{"formula": "Li2CoW2O8", "sg": "P-1", "xc": "r²SCAN+U", "total magnetic moment per atom [μB/atom]": 0.00}
{"formula": "Zr6FeTe2", "sg": "P-62m", "xc": "r2SCAN", "total magnetic moment per atom [μB/atom]": 0.15}
{"formula": "Cl6 Cs2 Tc1 Tl1", "sg": "Fm-3m, cubic", "xc": "r²SCAN+rVV10", "total magnetic moment per atom [μB/atom]": 0.00}
{"formula": "As2 La1 Ni5", "sg": "Immm, orthorhombic", "xc": "r2SCAN", "total magnetic moment per atom [μB/atom]": 0.20}
{"formula": "Au5 Co1 Zn6", "sg": "C2/m, monoclinic", "xc": "r2SCAN", "total magnetic moment per atom [μB/atom]": 0.00}
{"formula": "La2 Mg1 O8 Ru1 Sr2", "sg": "P4/mmm, tetragonal", "xc": "r2SCAN", "total magnetic moment per atom [μB/atom]": 0.01}
{"formula": "Br6 In3 Ti1", "sg": "P21/c, monoclinic", "xc": "r²SCAN+U+rVV10", "total magnetic moment per atom [μB/atom]": 0.10}
{"formula": "Br2 Se2 U1", "sg": "P-1, triclinic", "xc": "r²SCAN+rVV10", "total magnetic moment per atom [μB/atom]": 0.00}
{"formula": "Mn3 Rh1 Se6", "sg": "R3, rhombohedral", "xc": "r2SCAN", "total magnetic moment per atom [μB/atom]": 1.20}
{"formula": "škáchaite (CaCo(CO3)2)", "xc": "r²SCAN+U", "total magnetic moment per atom [μB/atom]": 0.00}
{"formula": "Ni5InSe", "sg": "P4/mmm", "xc": "r2SCAN", "total magnetic moment per atom [μB/atom]": 0.00}
{"formula": "PbPaCl6", "sg": "P-31c", "xc": "r²SCAN+rVV10", "total magnetic moment per atom [μB/atom]": 0.12}
{"formula": "Ta2CoSi2", "sg": "C2/m", "xc": "r2SCAN", "total magnetic moment per atom [μB/atom]": 0.00}
{"formula": "Sc2Co3Ni", "sg": "R-3m", "xc": "r2SCAN", "total magnetic moment per atom [μB/atom]": 0.52}
{"formula": "Cr2 Mn1 V1", "sg": "Immm, orthorhombic", "xc": "r2SCAN", "total magnetic moment per atom [μB/atom]": 0.00}
{"formula": "LiGd4CuO8", "sg": "Cmmm", "xc": "r2SCAN", "total magnetic moment per atom [μB/atom]": 0.00}
{"formula": "Co5 Cu1", "sg": "Amm2, orthorhombic", "xc": "r2SCAN", "total magnetic moment per atom [μB/atom]": 1.49}
{"formula": "Cl6 Na1 Pa1 Tl1", "sg": "P-31c, trigonal", "xc": "r²SCAN+rVV10", "total magnetic moment per atom [μB/atom]": 0.11}
{"formula": "Co21Ga2B6", "sg": "Fm-3m", "xc": "r2SCAN", "total magnetic moment per atom [μB/atom]": 0.90}
{"formula": "Cu1 F8 In2", "sg": "C2/m, monoclinic", "xc": "r²SCAN+U", "total magnetic moment per atom [μB/atom]": 0.00}
{"formula": "Cl2 Cu2 O6 Se2 Sr1", "sg": "P21, monoclinic", "xc": "r2SCAN", "total magnetic moment per atom [μB/atom]": 0.00}
{"formula": "Co2 Ru1 W1", "sg": "P4/mmm, tetragonal", "xc": "r2SCAN", "total magnetic moment per atom [μB/atom]": 0.00}
{"formula": "Ag1 Y5 Zn2", "sg": "I4/mcm, tetragonal", "xc": "r2SCAN", "total magnetic moment per atom [μB/atom]": 0.00}
{"formula": "NiIrPt6", "sg": "I4/mmm", "xc": "r2SCAN", "total magnetic moment per atom [μB/atom]": 0.28}
{"formula": "tau-boride U2Co21B6", "xc": "r2SCAN", "total magnetic moment per atom [μB/atom]": 0.81}
{"formula": "F6 Li2 U1", "sg": "P-31m, trigonal", "xc": "r²SCAN+U", "total magnetic moment per atom [μB/atom]": 0.22}
{"formula": "ZrNiRhPt", "sg": "Pmmm", "xc": "r2SCAN", "total magnetic moment per atom [μB/atom]": 0.15}
{"formula": "Co2Ni5Pt", "sg": "Pbam", "xc": "r2SCAN", "total magnetic moment per atom [μB/atom]": 1.00}
{"formula": "VPd6Zn5", "sg": "Cmmm", "xc": "r2SCAN", "total magnetic moment per atom [μB/atom]": 0.00}
{"formula": "Al1 Mn2 Ni1", "sg": "I-4m2, tetragonal", "xc": "r2SCAN", "total magnetic moment per atom [μB/atom]": 0.21}
{"formula": "Nb1 Ni4 Pt1", "sg": "F-43m, cubic", "xc": "r2SCAN", "total magnetic moment per atom [μB/atom]": 0.16}
{"formula": "Al6 Au12 Mn1", "sg": "R-3, rhombohedral", "xc": "r2SCAN", "total magnetic moment per atom [μB/atom]": 0.24}